Crystal & Symmetry & System & Theory & Remark & Result \\
\hline
amorphous InGaZnO4 with a surface OH density of 6.9 nm⁻² & - & band of the Hf-Cl stretch of Cl bonded to Hf (the higher in wavenumber of 2 such; one mode per cell) at the reacting site before the step O-H* + O-HfCl3* → (O)2HfCl2* + HCl (earlier: HfCl4 binds at O-H and loses Cl as HCl), 1.2 nm² cell & rev-vdW-DF2 & not checked against measurements; one small patch, and a learned potential made the glass & infrared intensity (per cell, field normal to the surface) 21 km/mol \\
amorphous Ga2O3 & - & O atom (bonded to 3 Ga at 1.83 to 1.90 Å), defect-free, quenched sample 6 & HSE06 on r2SCAN geometries & such values missed their lab check; a learned potential made the glass & quadrupole coupling C_Q of ¹⁷O 5.15 MHz \\
bixbyite indium sesquioxide & - & molybdenum–fluorine complex (Mo_In–F_i), charge +1, spin 1/2, on the In site with 6 O at a mean 2.19 Å, about C1 symmetry, nucleus: F with 1 Mo at 2.07 Å, 2 In at 2.21 to 2.37 Å and 2 O at 2.30 to 2.36 Å, part of the defect, 2.07 Å from the atom with the most spin & PBEsol on HSE06 geometries & in a test radical the isotropic part was over 25% off the all-electron value & isotropic ¹⁹F hyperfine coupling a 8.77 MHz; axial ¹⁹F hyperfine coupling b (A∥ = a + 2b) 21.0 MHz \\
a-WO3 & - & reaction W-O + H2O → W-OH + H-O of one molecule with one W-O bond, at one 1.83 Å bond picked as typical, with the attacked W bonded to 6 O, and the leaving O to 2 W at an angle of 112° to the bond & r2SCAN+rVV10 & this method missed its lab check on reaction energies; a learned potential made the glass; its cells are open ones, with large voids; the search is unsure in glasses with a metal; the attacked bond doesn't fully break & reaction energy (from the free gas and the empty glass, negative if favourable) -0.06 eV \\
the transition state of the gas-phase silylation Pt(MeCp)(CH3)3 + SiHCl3 → Pt(SiCl3)(MeCp)(CH3)2 + CH4 & - & singlet path & ωB97X-D3(BJ) & - & H-C distance (forming bond) 1.89 Å; H-C Mayer bond order (forming bond) 0.21 \\
CHOH* → HCO* + H* on Al/Cu-terminated η2-CuAl(001) (axes b < c < a) & - & - & optB88-vdW//rev-vdW-DF2 & not checked against measurements & reaction energy (each species adsorbed separately) -0.62 eV \\
β-Si3N4(0001) with Cl and NH coverages of 6.0 and 6.0 nm⁻² & - & etch step (*N)SiCl3 + HCl(g) → *NH + SiCl4(g) (HCl breaking the last Si-N back bond; once the site has reacted with 2 HCl), 1.50 nm² cell & transition-state theory on HSE06-D3(BJ)//r2SCAN+rVV10 with a CCSD(T) cluster correction & r2SCAN+rVV10 missed its lab check on barriers; includes the strain of a crowded layer & log10 of the rate of crossing the barrier in s⁻¹ (from the gas at 1 Torr, per free site, 25 °C) -20.4; log10 of the rate of crossing the barrier in s⁻¹ (from the gas at 1 Torr, per free site, 250 °C) -10.7; log10 of the rate of crossing the barrier in s⁻¹ (from the gas at 1 Torr, per free site, 600 °C) -5.4; log10 of the rate constant of crossing the barrier in s⁻¹ (from the adsorbed state, 25 °C) -14.0; log10 of the rate constant of crossing the barrier in s⁻¹ (from the adsorbed state, 250 °C) -3.4 \\
zinc blende cadmium(II) sulfide & No. 216 & silver interstitial (Ag_i) & HSE06 + a hydrogenic model with r2SCAN's band mass & a lower state may be missing; less sure for a partly filled d or f shell; this method missed its lab check & transition level above valence band (+1/0) 2.08 eV; transition level below conduction band (+1/0) 0.03 eV \\
wurtzite aluminium nitride & No. 186 & silicon–vacancy complex (SiAl–VAl), charge +1, C1 symmetry, local vibrational mode: the only one, mainly a stretch of N-Si & r²SCAN & the ground state's spin is unsure; may lie within the host's longitudinal optical band & share of the mode's kinetic energy (on an N 1.72 Å from the defect's Si) 0.62; share of the mode's kinetic energy (on the defect's Si) 0.17 \\
a free-standing (001) film of 3 cation layers cut from polar orthorhombic (Pca21) Hf0.5Zr0.5O2 & - & polar axis c, Hf and Zr in alternate planes, 1×2 cell, with 1 × (O²⁻ added on the positive face and O²⁻ taken off on the negative face) per 53 Å² cell & PBEsol on r2SCAN+rVV10 geometries & not checked against measurements; it may have no barrier to the lower form; only metastable & surface energy (mean of both faces) 1.87 J/m2; energy relative to the bulk monoclinic (P21/c) phase 1083.3 meV per cation; vacuum level at the polarization's positive face minus that at its negative face 0.69 eV \\
monoclinic hafnium dioxide & - & aluminum–tantalum complex (AlHf–TaHf), in its lowest form at each charge & DD-r2SCAN & not checked against measurements & lowest principal value of the elastic dipole (positive if it expands the crystal) (charge 0) -20.3 eV; middle principal value of the elastic dipole (positive if it expands the crystal) (charge 0) -11.9 eV; highest principal value of the elastic dipole (positive if it expands the crystal) (charge 0) -6.0 eV \\
4H-SiC & P63mc & Mg on Si's site, 4H polytype, quasi-cubic (k) Si site, charge -2 & HSE06 (partly with r2SCAN force constants) + T-matrix & not checked against measurements; the defect's scattering is probably a little low; a charged defect's resonance can depend on the cell's size & lowest resonant phonon-scattering frequency (sharp or broad, from the scattering phase shifts) 8.0 THz \\
atomic F adsorbed on Al-terminated D023-ZrAl3(110) & - & - & r2SCAN+rVV10//rev-vdW-DF2 & the same calculation in rev-vdW-DF2 missed its lab check on binding energies & harmonic free energy of adsorption at 10 Pa (200 °C) -4.65 eV; harmonic free energy of adsorption at 10 Pa (300 °C) -4.44 eV; harmonic free energy of adsorption at 10 Pa (400 °C) -4.23 eV \\
Cl2-driven aqueous oxidation of Si-H in the Si(OSiH3)3-H model cluster of native silicon oxide & - & 3 further explicit waters, etchant at 1 mol/L, one-step oxidation & ωB97M-V/C-PCM//B3LYP-D4 & this method missed its lab check & Gibbs energy barrier at 25 °C (largest rise from the reactants or any minimum reached first) 54.3 kJ/mol; log10 of the Eyring rate per bond in s⁻¹ (25 °C, 1 mol/L of etchant) 3.3 \\
interstitial O near the interface of SiO2 on the polar faces of GaN & - & 0.2 Å into the GaN from interface 1, the Ga face, (0001), of GaN against SiO2, bonded to 4 Ga at charge +2, bonded to 3 Ga at charge -2 & TASK & one site in one model; not converged with the cell's size; its depth differs with its charge; the same calculation in HSE06 missed its lab check & effective correlation energy U (charge -1) 1.09 eV \\
gaseous MgCp2(OH2)⁻ & - & doublet, rearranged, anion of: aquabis(cyclopentadienyl)magnesium & ωB97X-D3(BJ) & more diffuse functions might bind the anion more & shortest Mg-C distance 2.315 Å; Mg-O distance 2.008 Å \\
a-In–Ga–Zn–O with cation ratio In:Ga:Zn = 2:1:3 & - & O atom (bonded to 1 Ga and 3 Zn; 2.52 Å from the defect) at interstitial H (charge -1; as H on metal; nearest metals Zn at 1.7 Å, In at 1.8 Å, Zn at 2.7 Å, Zn at 2.8 Å and Zn at 3.0 Å) & r²SCAN & not checked against measurements; a learned potential made the glass; usually not the lowest form at this charge; includes a lasting rearrangement of the glass; without the cell's charged background, about 0.2 eV higher per unit of positive charge; with the core hole its sign may differ & initial-state O 1s binding-energy shift (relative to its element's mean in the defect-free film) -0.24 eV; initial-state O 1s binding-energy shift (relative to the same atom without the defect) -0.12 eV \\
a-In-Zn-O (cation ratio In:Zn = 1:3) & - & Zn atom (bonded to 4 O; 2.51 Å from the defect) at interstitial H (charge +1; as a hydroxyl; nearest metals Zn at 2.3 Å, Zn at 2.4 Å, Zn at 2.5 Å, Zn at 2.8 Å and In at 3.3 Å) & r²SCAN & such values missed their lab check; a learned potential made the glass; includes a lasting rearrangement of the glass & quadrupole coupling C_Q of ⁶⁷Zn 22.8 MHz; field-gradient asymmetry η 0.82 \\
c-boron nitride & - & substitutional palladium impurity at the boron site (PdB) & HSE & - & emission width at 300 K (hole capture at charge -1) 0.57 eV \\
zirconium orthosilicate & No. 141 & substitutional selenium impurity at the oxygen site (SeO) & HSE & a charge may not be stable; the host's gap may be too narrow & transition level above valence band (+4/+3) 2.08 eV; transition level below conduction band (+4/+3) 4.38 eV; transition level above valence band (+3/+2) 2.14 eV; transition level below conduction band (+3/+2) 4.32 eV \\
hydroxylated wurtzite ZnO(0001), with 5.6 bridging OH per nm² & - & reaction O-H* + InMe2(dmp) → O-InMe(dmp)* + CH4 (first ligand exchange; dmp = 3-dimethylaminopropyl), 1.08 nm² cell & rev-vdW-DF2//r2SCAN+rVV10 & not checked against measurements; the polar slab has an unscreened field & adsorption energy before reaction (negative if bound) -0.77 eV; reaction energy (from the separated reactants to the separated products) -1.52 eV; reaction energy (from the separated reactants to the separated products, at the best site found) -1.76 eV; reaction energy (from the separated reactants to the adsorbed products, before desorption) -1.66 eV; desorption energy of the gaseous product 0.15 eV \\
clean (001)-oriented slab of monoclinic ZrO2 & - & etch step CH3Cl(g) → CH3 (on 1 O) + Cl (on 2 Zr) (CH3Cl breaking its C-Cl bond), 1.07 nm² cell & r2SCAN+rVV10 & the surface is metastable, as it has a lower form & zero-point correction to the activation barrier (from the adsorbed state) -0.07 eV; zero-point correction to the transition-state energy (relative to the separated reactants) -0.02 eV; zero-point correction to the adsorption energy before reaction 0.05 eV; zero-point correction to the reaction energy (from the separated reactants to the product) 0.07 eV \\
hexagonal 2H-MoTe2 (P63/mmc) with Mo sites 2% occupied by Nb (2.6×10²⁰ dopants/cm³) & - & bulk layered crystal, periodic array of neutral dopants, at the undoped r2SCAN+rVV10 lattice, no spin-orbit coupling & r2SCAN on r2SCAN+rVV10 geometries & not checked against measurements; the sampled k-points may miss some valleys & Fermi level below the valence band edge (undoped host with as many holes in jellium) 0.096 eV \\
a-In–Ga–Zn–O with cation ratio In:Ga:Zn = 2:3:1 & - & In atom (neighbours O at 2.04, 2.12, 2.12, 2.19 and 2.19 Å; nearest metal Ga at 3.17 Å; 1.83 Å from the defect) at an O vacancy (charge +2; the missing O was bonded to 2 In and 2 Zn; nearest metals In at 1.8 Å, Zn at 2.0 Å, Zn at 2.3 Å, In at 3.0 Å and Ga at 3.3 Å) & r²SCAN & such values missed their lab check, which had only other elements; a learned potential made the glass & quadrupole coupling C_Q of ¹¹⁵In 270 MHz; field-gradient asymmetry η 0.68 \\